{"formula": "Ca2SnGe2", "sg": "P4/mbm", "case": "Sb substituting for Ge, 25% Sb", "xc": "PBEsol", "density of states within about 0.4 eV of the Fermi level [states/eV per atom]": 0.348}
{"formula": "YCuAs2", "sg": "P4/nmm", "xc": "MS2", "density of states within about 0.4 eV of the Fermi level [states/eV per atom]": 0.222}